{"compound": "oxygen vacancy (V_O) in the vicinity of the Al₂O₃/Al₀.₂₅Ga₀.₇₅N(0001) interface", "system": "3.6 Å from the Ga-face Al₀.₂₅Ga₀.₇₅N (0001) interface (interface 1) into the amorphous Al₂O₃, bonded to 3 Al", "method": "HSE", "remark": "one site in one model; a metastable level; includes a wider rearrangement of the stack; not converged with the cell's size; a lower structure may be missing; this method missed its lab check; includes rebonding", "Franck–Condon (vertical) charge transition level, +1 → +2, above the Al₀.₂₅Ga₀.₇₅N valence band edge [eV]": 1.43, "E_relax after vertical transition (+1 → +2) [eV]": 1.66, "configuration coordinate displacement ΔQ for the +2/+1 transition [amu^½ Å]": 4.1}
{"compound": "an N vacancy near the interface of Si3N4 on the polar faces of Al0.25Ga0.75N", "system": "5.3 Å into the amorphous Si3N4 from interface 2, the N face, (000-1), of Al0.25Ga0.75N against Si3N4, at a site bonded to 3 Si", "method": "HSE", "remark": "one site in one model; one charge is only metastable; includes a wider rearrangement of the stack; a lower state of another sort isn't counted; this method missed its lab check; includes rebonding", "Franck–Condon (vertical) charge transition level, 0 → +1, above the Al₀.₂₅Ga₀.₇₅N valence band edge [eV]": 1.25, "E_relax after vertical transition (0 → +1) [eV]": 3.31, "configuration coordinate displacement ΔQ for the +1/0 transition [amu^½ Å]": 18.7}
{"compound": "N-Ga3 dangling bond near the polar Al₀.₂₅Ga₀.₇₅N/SiO₂ interfaces", "system": "depth 1.1 Å in the Al₀.₂₅Ga₀.₇₅N, N-polar (0001̄) face against SiO₂, interface 2", "method": "HSE", "remark": "one site in one model; this method failed its lab check on Si and SiC", "Franck–Condon (vertical) charge transition level, 0 → -1, above the Al₀.₂₅Ga₀.₇₅N valence band edge [eV]": 2.75, "E_relax after vertical transition (0 → -1) [eV]": 0.81, "Franck–Condon (vertical) charge transition level, -1 → 0, above the Al₀.₂₅Ga₀.₇₅N valence band edge [eV]": 1.18, "E_relax after vertical transition (-1 → 0) [eV]": 0.76, "configuration coordinate displacement ΔQ for the 0/-1 transition [amu^½ Å]": 2.2}